## isolated Pt(ads) at step B (triangular microfacet) of Ag(111)
transition-state theory on PBEsol with r²SCAN+rVV10's prefactor results
remark: the same calculation in r2SCAN+rVV10 missed its lab check on barriers; the adatom is metastable, as it's lower once it enters or rearranges the surface; only a scale, as the barrier is under 3 kT
Γ_hop per path on the terrace at 25 °C: 2.4e+11 s⁻¹
Γ_hop per path on the terrace at 100 °C: 3.4e+11 s⁻¹
Γ_hop per path on the terrace at 250 °C: 4.9e+11 s⁻¹
Γ_hop per path on the terrace at 400 °C: 6e+11 s⁻¹

## an N dangling bond (backed by two Si and one Ga) near the interface of Si3N4 on the polar faces of Al0.25Ga0.75N, 1.3 Å into the amorphous Si3N4 from interface 1, the metal face, (0001), of Al0.25Ga0.75N against Si3N4
hybrid DFT (HSE06) results
remark: one site in one model
net spin moment of the cell at charge +1: 0.00 μB
nearest-neighbor distance of the N atom, to Si, charge state +1: 1.724 Å
partial charge of the nitrogen atom from intrinsic atomic orbitals, charge state +1: -0.99 e

## w-Al0.67Sc0.33N(0001) capacitor (Pd(001) electrodes, shorted, V = 0), 8 cation planes thick, ordered alloy with zigzag chains of the rarer cation, fcc Pd strained to fit the film, abrupt single-domain model, planes counted from the interface that the polarization points away from
r²SCAN+rVV10 results
remark: not checked against measurements; the electrode is strained by up to 6.7%; an electrode reconstructed
out-of-plane polar cation–anion displacement in cation layer 1: 0.42 Å
out-of-plane polar cation–anion displacement in cation layer 2: 0.48 Å
out-of-plane polar cation–anion displacement in cation layer 3: 0.48 Å
out-of-plane polar cation–anion displacement in cation layer 4: 0.48 Å
out-of-plane polar cation–anion displacement in cation layer 5: 0.49 Å
out-of-plane polar cation–anion displacement in cation layer 6: 0.48 Å

## corundum (Al2O3), complex formed by an Y substitutional on Al and a Cl substitutional on O, charge +2, spin 1/2, about C1 symmetry, nucleus: O with 4 Al at 1.87 to 2.01 Å, 2.47 Å from the atom with the most spin
PBEsol on HSE06 geometries results
¹⁷O A_iso: -7.98 MHz
anisotropic ¹⁷O hyperfine coupling constant b (A∥ = a + 2b): -19.9 MHz
net spin within the atom's Voronoi cell: 0.122 electrons

## interstitial H in non-crystalline In-W oxide of metal ratio In:W = 5:1, 165-atom sample no. 2, Fermi level at the conduction band minimum, against ½H2
DFT (r2SCAN) results
remark: a learned potential made the glass; not checked against measurements
formation energy of the energetically most favourable site, charge +1: -1.21 eV
defect formation energy at the lowest-energy site (q = -1, only the hydride counted for q = -1): 0.58 eV

## SiHCl3* → SiHCl2* + Cl* on Rh(100)
RPBE//rev-vdW-DF2 results
remark: it probably has a faster way to split; further bonds break past the saddle; the reactant is unbound in this method, so this means little
energy barrier for the surface reaction from the adsorbed initial state: 0.23 eV

## bare tetragonal SrTiO3(001), TiO2-ended, ordered monolayer of the phosphonic acid C6H7O3P (R-PO(OH)2 → RPO3H* + H*, R = phenyl, H* on a surface anion), 3.3 molecules per nm², 1 per cell
optB88-vdW on rev-vdW-DF2 geometries results
remark: this kind of calculation missed its lab check; such changes were mostly too negative
WF shift vs. uncoated substrate (flat-band vacuum-level step): -1.12 eV

## cubic Y2O3, Co substitutional on Y, on the Y site with 6 O neighbours at a mean 2.28 Å, net spin 3 μB at charge +1 and 4 μB at charge 0, in a metastable form at charge +1
DFT (r2SCAN) results
remark: the same atoms are lower as another defect; this method missed its lab check
(1+/0) defect level above the top of the valence band: 0.64 eV
(1+/0) defect level below the bottom of the conduction band: 4.03 eV